{"formula": "monoclinic PbSn2GeTe4", "sg": "Cm", "case": "temperature: 600, bands: hse06, doping: 19", "xc": "Boltzmann transport at a constant relaxation time (r2SCAN's bands fitted to HSE06's, with spin-orbit coupling)", "thermoelectric power from the band structure alone for 10¹⁹ electrons/cm³ at 600 K [μV K⁻¹]": -294, "m*_cond (10¹⁹ electrons/cm³, 600 K) [m₀]": 0.18, "n-type complexity factor Nv*K* at 600 K and n = 10¹⁹ cm⁻³": 4.7, "maximum n-type power factor at 600 K (τ = 10 fs) [μW/(cm K²)]": 28.0, "best-axis power factor S²σ at optimal electron doping at 600 K for a relaxation time of 10 fs [μW/(cm K²)]": 30.2, "n-type power factor anisotropy at 600 K (best-axis peak over worst-axis value at the same doping)": 1.1}